Calculated properties

compound & space group & functional & remark & conduction-band effective mass [m_e] \\
\hline
triclinic Ga$_4$AlAs$_4$N & #1 & r2SCAN & - & 0.08 \\
tetragonal KCd$_2$AlS$_4$ & #121 & r2SCAN+rVV10+SOC & - & 0.20 \\
CuTaO3 & R-3c & N12 & - & 0.60 \\
rhombohedral CsBaN$_3$O$_6$ & #146 & PBEsol & doubtful & 6.71 \\
trigonal Ge$_2$SnS$_2$Te & #156 & r2SCAN & - & 0.24 \\
tetragonal MgHgPb$_2$P$_4$ & #82 & MVS & - & 0.07 \\
Rb2ZrCl2I4 & C2/m & r2SCAN & doubtful & 1.62 \\
Ba2SbAsO6 & Fm-3m & r2SCAN & - & 0.26 \\
monoclinic Cd$_2$PCl$_2$ & #12 & MS0 & - & 0.39 \\
cubic Lu$_2$Si$_2$O$_7$ & #227 & r2SCAN & - & 1.22 \\
cubic CsLi$_2$Sb & #225 & LDA & - & 0.38 \\
rhombohedral Ge$_2$Sb$_2$S$_2$Te$_3$ & #160 & rVV10 & - & 0.24 \\
rhombohedral Ga$_3$Al$_3$B$_2$As$_8$ & #160 & r2SCAN & - & 0.25 \\
orthorhombic ZnSiPSb & #24 & PBEsol & - & 0.14 \\
cubic Sr$_5$Mg$_3$Ge$_4$ & #215 & r2SCAN & - & 0.18 \\
AuNCO & Cmcm & HLE17 & - & 1.22 \\
orthorhombic SrB$_2$Te$_4$ & #66 & mBJ & - & 0.42 \\
monoclinic Ba$_4$SnSiS$_8$ & #6 & r2SCAN & - & 0.77 \\
triclinic Bi$_3$AsO$_4$F$_4$ & #1 & r2SCAN+D3(BJ) & - & 0.68 \\
orthorhombic MgZnSe$_2$ & #26 & PBEsol & - & 0.14 \\
tetragonal Cs$_2$SnCl$_5$I & #107 & AM05 & - & 0.51 \\
orthorhombic Cs$_3$RbSr$_2$Ca$_2$As$_4$ & #42 & rev-vdW-DF2 & - & 0.21 \\
tetragonal LaY$_3$O$_4$F$_4$ & #107 & r2SCAN & - & 1.57 \\
tetragonal Ba$_3$STe$_2$ & #139 & r2SCAN & doubtful & 0.40 \\